Computed values

We ran r2SCAN meta-GGA on V2P (Amm2) and found that its net magnetic moment is 0.0 μB/atom.

When Fe2Ti (I4/mmm, No. 139) is calculated with r2SCAN meta-GGA, the density is 6.71 g/cm³, the energy above competing phases is 101 meV/atom, the cohesive energy is 4.79 eV/atom and the states at Fermi level is 0.82 per eV per atom.

When SnFeNiMgSe4 (Pmmn, No. 59) is calculated with r²SCAN+rVV10, the formation energy is -0.6 eV/atom.

When OsTi4La5O18 (R3, No. 146) is calculated with r²SCAN+U, the volume is 13 Å³/atom.

When Co4BaN2 (I41/amd, No. 141) is calculated with r2SCAN meta-GGA, the volume is 14 Å³/atom.

We ran r2SCAN meta-GGA on Co5Ge (C2/m, No. 12) and found that its density is 8.99 g/cm³, its energy above competing phases is 40 meV/atom, its cohesive energy is 4.58 eV/atom and its states at Fermi level is 0.68 per eV per atom.

When the (021) surface plane of Zn3Hf (Cmcm, No. 63) is calculated with r2SCAN meta-GGA, the surface energy is 1.7 J/m2.

We ran r2SCAN meta-GGA on HfF4 (Fmmm, No. 69) (NSP calculation) and found that its density is 6.50 g/cm³ and its cohesive energy is 5.95 eV/atom. Experiment gives HfF4 (C2/c) a cohesive energy of 5.97 eV per atom (heats of formation). Experiment gives HfF4 (monoclinic, C2/c) a density of 7.1 g/cm³ (298 K).